1. K2NaAlF6 [Fm-3m]: DFT-r2SCAN energy spacing of the two uppermost valence bands 0.00 eV
2. Cs1 Pa1 Sb2 [R3̄m, #166]: r2SCAN+rVV10 energy spacing of the two uppermost valence bands 0.00 eV
3. Ga1 Pa1 S4 [I4₁/amd, #141]: DFT-r2SCAN energy spacing of the two uppermost valence bands 0.10 eV
4. Cu1 Lu2 Rb1 S1 Se3 [Cmcm, #63]: DFT-r2SCAN energy spacing of the two uppermost valence bands 0.00 eV
5. Cs2AgYI6 [Fm-3m]: r2SCAN+rVV10 energy spacing of the two uppermost valence bands 0.00 eV
6. Tm4(Te4O10)(SO4)4 [P-1]: DFT-r2SCAN energy spacing of the two uppermost valence bands 0.03 eV
7. SmDyNBrCl2 [C2/m]: r2SCAN+rVV10 energy spacing of the two uppermost valence bands 0.49 eV
8. Au1 Cs1 Se3 [C2/c, #15]: r2SCAN+rVV10 energy spacing of the two uppermost valence bands 0.10 eV
9. Ce1 K2 Li2 O4 [C2/m, #12]: DFT-r2SCAN energy spacing of the two uppermost valence bands 0.04 eV
10. K2TlCdF5 [Immm]: DFT-r2SCAN energy spacing of the two uppermost valence bands 0.11 eV
11. Ca5Al2As6 [Pbam]: DFT-r2SCAN energy spacing of the two uppermost valence bands 0.00 eV
12. K3 Na1 O7 P2 [C222₁, #20]: DFT-r2SCAN energy spacing of the two uppermost valence bands 0.00 eV
13. K2CaH3F [Immm]: DFT-r2SCAN energy spacing of the two uppermost valence bands 0.35 eV
14. MgBi [P212121]: r2SCAN+rVV10 energy spacing of the two uppermost valence bands 0.00 eV
15. BaTlInAs2 [C2/m]: r2SCAN+rVV10 energy spacing of the two uppermost valence bands 0.60 eV
16. Li1 S4 Sb1 Zr1 [Imma, #74]: DFT-r2SCAN energy spacing of the two uppermost valence bands 0.11 eV